Simulation summary

- CoPtCu5 (R3m), -2.4% biaxial strain in the (0001) plane: EAM (force field) energy relative to the unstrained cell 13.21 meV/atom, mean in-plane stress, positive in tension -7.926 GPa
- Si4TaZr5 (P4/m, #83): PET-OMAD-S (machine-learned potential) (remark: without LO-TO splitting) top optical phonon 402 cm⁻¹
- C2MoN4RuTa4 (Cm, #8): optPBE-vdW density of states within about 0.4 eV of the Fermi level 0.446 states/eV per atom
- Co2FeMnNi4 (Pmm2, #25), -3% (001) biaxial strain: MACE-MPA-0 (machine-learned potential) energy relative to the unstrained cell 18.47 meV/atom, mean in-plane stress, positive in tension -9.410 GPa
- Pu2InGe (P4/mmm): DFT-LDA (remark: not the ground state) net moment 0.00 μB per atom
- GeLi2S4Sn (Cm, #8), -1% (100) biaxial strain: r2SCAN meta-GGA calculated band gap 2.24 eV
- AsKMn (P4/nmm, #129), in the unit cell of BaMnAs: rev-vdW-DF2 mean distance to the nearest neighbour 2.703 Å, mean distance from the K site to its 12 nearest neighbours 3.650 Å
- MgScNO (Pbcm): OFR2 mean electron mass 0.65 electron masses
- F6LiRbSn (P312, #149): MS2 (remark: doubtful: it includes the strain energy of another functional's geometry) energy of formation -2.70 eV per atom
- BaBiO6Pt (P-31m, #162): rSCAN (remark: doubtful: the average over energy may be far from the value at the Fermi level itself, and can even change the other way) density of states within about 0.4 eV of the Fermi level 0.324 states/eV per atom
- cadmium diarsenide (I4122, #98), +0.8% (100) biaxial strain: HSEsol calculated band gap 0.80 eV [observed: unstrained CdAs2 (tetragonal, I4122): band gap 1.0 eV]
- Cl2HgPb2S2 (C2/m, #12), +2% (001) biaxial strain: r2SCAN meta-GGA mean electron mass 0.54 electron masses
- RbNa2Cu3P2 (R-3m): PBEsol+D3(BJ) (remark: doubtful: the gap is so narrow that the bands may be inverted) hole mass (harmonic mean over directions) 0.159 m_e
- CoGeMnRh (F-43m, #216), uniaxially strained by +2% along [111], zero transverse strain: HSE06 hybrid DFT density of states within about 0.2 eV of the Fermi level 0.262 states/eV per atom, spin polarisation near the Fermi level 36.42 %, largest spin moment on one atom 3.892 μB
- As4BeMgSi2 (I-4, #82), -1% (001) biaxial strain: LAK volume 21.5 Å³ per atom
- CrRh5V2 (Cm, #8): DFT (PBEsol) volume 13.0 Å³ per atom
- CuZr (R-3m): r2SCAN meta-GGA (remark: doubtful: it includes the strain energy of another functional's geometry) energy relative to the Cm structure 356.9 meV/atom
- AlCu2InSe4 (C2, #5): r2SCAN meta-GGA volume 23.1 Å³ per atom
- Al2AsGaN2 (P3m1, #156): N12 energy of formation -0.49 eV per atom
- CsO4Rb2Re (I-42m, #121): HSE06+BSE binding energy of the lowest direct exciton 2.469 eV
- SrMgSn2Se4 (Cmmm), -1.5% biaxial strain in the (100) plane: HSE06 hybrid DFT calculated band gap 0.00 eV
- Cu4KS3 (P4/mmm, #123), -1% (001) biaxial strain: MACE-MPA-0 (machine-learned potential) volume 17.7 Å³ per atom
- CaFeGe2Ir (I-4m2, #119): r2SCAN meta-GGA (remark: doubtful) volume 17.7 Å³ per atom
- CGe6Pb3 (R3m, #160): PET-OMAD-S (machine-learned potential) energy of formation 0.38 eV per atom
- Ag5LaTe4 (C2/m, #12): r2SCAN meta-GGA mean electron mass 0.05 electron masses
- Sr2Rh2GeSi (P4mm), -2% biaxial strain in the (001) plane: PET-OMat-S (machine-learned potential) volume 24.5 Å³ per atom
- stannite-type CdCu2SnTe4, uniaxially strained by +3% along [110], zero transverse strain: CHGNet 0.3.0 (machine-learned potential) energy relative to the unstrained cell 4.570 meV/atom, uniaxial stress, positive in tension 1.587 GPa
- lead metastannate (R3c, #161): HSE06 hybrid DFT median energy of the optical transitions 7.869 eV
- TiW (Cmmm, #65): r2SCAN-L density of states within about 0.4 eV of the Fermi level 1.278 states/eV per atom
- Br2INbO (C2, #5): GW (G0W0 from HSE06) calculated band gap 2.76 eV
- K2O4PTl (Imm2, #44): WC calculated band gap 3.74 eV
- NbTaW2 (Pmmm, #47), +3% (001) biaxial strain: r2SCAN meta-GGA lattice constant a 3.326 Å, lattice constant b 4.685 Å, lattice constant c 4.427 Å, density 15.45 g/cm³, mean distance to the nearest neighbour 2.768 Å, shortest distance from W to its first shell of neighbours 2.768 Å